Simulation summary

Ti-doped Σ5 (310)[001] symmetric tilt grain boundary in bcc Mo, substitutional at Mo site, 3.19 solute atoms/nm² | PBEsol + Landauer transport (remark: the same calculation in r2SCAN missed its lab check on pure metals' clean boundaries; the solute hardly binds there; the solute's site lies off the boundary plane; may not be converged) | excess specific resistance relative to the clean boundary: 0.118 fΩ m² | areal resistance: 0.756 fΩ m² | mean electron reflection probability: 48.9 % | area-normalized Landauer conductance: 0.6470 ×10¹⁵ S/m²
bare (001) surface of the monoclinic polymorph of WO3, ordered monolayer of the thiol C6H5F9S (R-SH → RS* + H*, R = 1H,1H,2H,2H-perfluorohexyl, H* on a surface anion) | BEEF-vdW on rev-vdW-DF2 geometries (remark: not checked against measurements; a small difference, which magnifies errors; at one density or more, protons moved, so the layer isn't quite the equation's product) | differential reaction energy per molecule from 1.84 to 3.69 molecules/nm² (negative = favorable): -1.2 eV
SiC in F-43m, No. 216, recoiling C atom, 184-atom simulation box at 0 K, 4 bonded Si neighbours, impulse along [1 0.08 0.09] at 55° to the direction towards one of them, C atom 4.3 Å forward along the recoil axis and 0.5 Å off it | r2SCAN molecular dynamics | max. PKA displacement (E_PKA = 11.9 eV): 1.43 Å | max. PKA displacement (E_PKA = 14.3 eV): 1.98 Å | max. PKA displacement (E_PKA = 17.2 eV): 2.30 Å | max. PKA displacement (E_PKA = 20.6 eV): 2.67 Å | max. PKA displacement (E_PKA = 22.6 eV): 4.94 Å | max. PKA displacement (E_PKA = 24.8 eV): 4.24 Å
Cu2O(100) with bridging OH at an areal density of 5.6/nm², standing in for copper's native oxide, reaction WF6 → WF5* + F* (with one of the surface's OH pulled off it and onto the W in the product's settled form, so that the unit has no bond to the surface), 1.43 nm² supercell | r2SCAN+rVV10 (remark: not checked against measurements; a product has no bond to the surface, and might desorb) | ΔE, separated reactants → adsorbed products, annealed surface: -0.71 eV
a free-standing (001) film of 6 cation layers cut from β (C2/m) Ga2O3, indexed on a 12.2 × 3.0 × 5.8 Å cell, 2×1 cell, with 2 NH3 taken up on each face per 37 Å² cell | r2SCAN+rVV10 (remark: not checked against measurements; sensitive to the arrangement of H) | cation interlayer relaxation Δd_1,2 vs. bulk (counted from the higher-E_vac surface): 0.0 % | cation interlayer relaxation Δd_2,3 vs. bulk (counted from the higher-E_vac surface): 0.0 % | cation interlayer relaxation Δd_3,4 vs. bulk (counted from the higher-E_vac surface): -0.1 % | cation interlayer relaxation Δd_4,5 vs. bulk (counted from the higher-E_vac surface): 0.0 % | cation interlayer relaxation Δd_5,6 vs. bulk (counted from the higher-E_vac surface): 0.0 %
non-crystalline SiC hydrogenated to 42 at.% H (cell formula Si40C44H60), one H2 molecule | rev-vdW-DF2 on r2SCAN+rVV10 geometries (remark: not checked against measurements; the glass is a bond-switching model) | E_sol (most stable site, vs. free gas, < 0 if bound, median of 5 cells): -0.11 eV
ZrO2(-111) (monoclinic, clean surface), surface Zr atom (bonded to 6 O, and to O of the adsorbate; 1.4 Å below the adsorbate-free surface's top heavy atom; one of 2 alike) beside reacted hexafluoroacetylacetone (enol) (split into C5HF6O2 (on Zr) and H (on O)), θ = 0.75 nm⁻² | r2SCAN+rVV10 (remark: other products may be lower) | smallest bond length d(Zr–O): 2.03 Å | longest Zr–O bond: 2.23 Å | surface–adsorbate Zr–O bond length: 2.28 Å
interstitial O in non-crystalline Ga-Zn oxide of metal ratio Ga:Zn = 5:1, site whose q = 0 optimized structure is a peroxide, cation distances 2.00 Å (Ga) and 2.32 Å (Zn) for one O, 1.89 and 1.93 Å (both Ga) for the other | HSE06 (relaxed in HSE06) (remark: a learned potential made the glass; not checked against measurements, and a related check on crystals missed; the RPA puts such levels lower in energy; one site in one model) | (0/2-) defect level below the bottom of the conduction band: 1.72 eV
a-InGaZnO (In:Ga:Zn = 10:1:1), O atom (bonded to 2 In and 2 Zn; 3.74 Å from the defect) at an O vacancy holding one H (charge +1; as H on metal; the missing O was bonded to 2 In, 1 Ga and 1 Zn; nearest metals In at 2.1 Å, Zn at 2.2 Å, In at 2.2 Å, Ga at 2.4 Å and In at 3.6 Å) | DFT (r2SCAN) (remark: such values missed their lab check; a learned potential made the glass) | NQCC C_Q for ¹⁷O: 2.82 MHz | EFG asymmetry parameter η: 0.57
a-InGaZnO (In:Ga:Zn = 1:3:6), O atom (neighbours Ga at 1.84 Å (which has 4 O), Ga at 1.87 Å (4 O), In at 2.09 Å (5 O)), quenched structure 2, no defects, broadening of 1 eV, energy axis shifted so the ZnO peak matches experiment | LAK with a full core hole on r2SCAN geometries (remark: such values missed their lab check; a learned potential made the glass) | oxygen K-edge photoabsorption onset (defined by σ reaching 0.25 Mb): 532.74 eV | center of mass of the O K-edge XAS spectrum between 528 and 548 eV: 538.58 eV | energy position of peak 1 of 3 in the O K-edge X-ray absorption near-edge structure: 534.4 eV | O K-edge NEXAFS peak energy (2nd peak out of 3): 537.7 eV | E_peak (O K-edge absorption, peak 3 of 3): 546.3 eV
F at the Σ5 [001] symmetric tilt grain boundary with (210) boundary plane in fcc Rh, number of solute atoms per unit GB area = 1.24 nm⁻² | DFT (PBEsol) (remark: the same calculation in r2SCAN missed its lab check) | solute segregation energy from its most stable site in bulk Rh to the most favourable segregation site (negative for exothermic segregation): -1.39 eV
monoclinic HfO2 in P21/c, Y on Hf's site, charge +1, spin 1, about C1 symmetry, nucleus: O with 3 Hf at 2.04 to 2.16 Å, 2.7 Å from the atom with the most spin | PBEsol on HSE06 geometries (remark: a lower, rearranged state exists) | isotropic ¹⁷O HFCC: -4.16 MHz | oxygen-17 anisotropic hyperfine constant b, defined by A∥ = a + 2b: -8.09 MHz | electric quadrupole interaction constant eQV_zz/h of O-17: -1.52 MHz | ∫(ρ↑ − ρ↓) dV over the atom's Voronoi cell: 0.107 electrons
gas-phase reaction SiCpCl3 → SiCl3 + Cp | PBE0-D3(BJ) (remark: not checked against measurements) | bond strength as the dissociation enthalpy at T = 298 K: 302.1 kJ mol⁻¹ | ΔrS(298 K, 1 bar): 195 J/(mol K)
Ru in P63/mmc, in biaxial tension in (10-10), equal strains in the plane, free along its normal | DFT (r2SCAN) | relative volume change at 0.8% biaxial strain: 1.1 % | relative volume change at 2% biaxial strain: 2.8 % | relative volume change at 4% biaxial strain: 5.7 %
the gas-phase dissociative ionization e⁻ + BOF2 → BF2 + O⁺ + 2 e⁻ | B2GP-PLYP-D3(BJ)//ωB97X-D3(BJ) (remark: not checked against measurements) | thermochemical threshold Eth(0 K): 19.26 eV
perovskite SrTiO3 with 1 La for Sr and 1 Al for Ti in 4 formula units, lowest arrangement found, stress-free, space group P2, pseudocubic axes a ≤ b ≤ c | DFT (LDA) (remark: not checked against measurements) | cell parameter a: 3.809 Å | unit-cell edge length b: 3.810 Å | lattice constant c: 3.858 Å | volume per formula unit: 55.98 Å^3 | average M–X–M angle between connected octahedra: 171.1 degrees | maximum lattice angle deviation from 90°: 0.1 degrees